Calculated properties

| Crystal | Symmetry | Case | Theory | Remark | Result |
|---|---|---|---|---|---|
| amorphous InGaZnO4 cooled from the melt at 3 K/ps | - | Zn atom (bonded to 4 O; 3.24 Å from the defect) at interstitial H (charge +1; as a hydroxyl; nearest metals Ga at 2.3 Å, Zn at 2.4 Å, Zn at 2.5 Å, Ga at 2.6 Å and Zn at 3.2 Å) | DFT-r2SCAN | such values missed their lab check; a learned potential made the glass | quadrupole coupling C_Q of ⁶⁷Zn 15.0 MHz; field-gradient asymmetry η 0.73 |
| OH-terminated amorphous SiO2 (4.1 OH nm⁻²) | - | reaction O-H* + HfCp(NMe2)3 → O-Hf(C5H5)(NMe2)2* + HNMe2 (HfCp(NMe2)3 = (cyclopentadienyl)tris(dimethylamido)hafnium) at a full inhibitor layer of butyl(dimethylamino)dimethylsilane (bound by SiMe2(nBu)(NMe2) + H* → SiC6H15* + C2H7N; 2.1 per nm²), 1.45 nm² cell, gas at 10 Pa | transition-state theory on ωB97M-V//r2SCAN+rVV10 | not checked against measurements; an unconfirmed saddle; one patch of a glass that a learned potential made; the slab has a lower form; with estimated vibrations | Arrhenius activation energy of the reaction from the adsorbed state (250 °C) 0.93 eV; log10 of the rate constant of the reaction from the adsorbed state in s⁻¹ (250 °C) 2.0; log10 of the reaction probability per collision (250 °C) -9.4 |
| isolated Co adatom on a pseudomorphic Al monolayer on Ru(0001) | - | - | DFT-PBEsol | not checked against measurements; functionals disagree on its spin; the added element's arrangement is assumed | hopping diffusion barrier in the easiest direction 0.209 eV |
| free-standing HfO2 slab (parent phase: polar orthorhombic Pca21, orientation: (001), cation layers: 6) | - | polar axis c, with 2 H2O taken up on each face per 26 Å² cell, faces named by its polarization as cut | r2SCAN on r2SCAN+rVV10 geometries | not checked against measurements | energy of the crystal that it was cut from relative to the bulk monoclinic (P21/c) phase 61.7 meV per cation |
| adsorbate-free Mo (110) facet | - | surface Mo atom (bonded to 10 Mo, and to Ta of the adsorbate; 0.1 Å above the adsorbate-free surface's top heavy atom) beside reacted Ta(NMe2)5 (split into C8H24N4Ta (on Mo) and C2H6N (on Mo)), coverage 0.89 per nm² | r2SCAN on r2SCAN+rVV10 geometries | other products may be lower | Bader charge of Mo (ground state) -0.09 e; Bader charge of Mo (with the core hole, counting its charge) -0.56 e |
| diamond cubic Si | No. 227 | H–Au complex (H(i)–Au(Si)), charge +1, spin 1/2, about C1 symmetry, nucleus: Si with 4 Si at 2.35 to 2.36 Å, 3.78 Å from the atom with the most spin | DFT-HSE06 | the isotropic part lacks core polarization | principal ²⁹Si hyperfine value (smallest in size) -10.3 MHz; principal ²⁹Si hyperfine value (middle in size) -10.7 MHz; principal ²⁹Si hyperfine value (largest in size) -23.4 MHz |